{"formula": "Rb2MnCl5", "sg": "Cmcm", "xc": "r2SCAN+U", "calculated band gap [eV]": 1.07}
{"formula": "CsBa2F5", "sg": "Imm2", "xc": "HSE06", "calculated band gap [eV]": 7.45}
{"formula": "Hg2PCl2", "sg": "C2/m", "xc": "HSE06", "calculated band gap [eV]": 2.56}
{"formula": "pyrochlore Lu2V2O7", "xc": "PBE0", "calculated band gap [eV]": 2.84}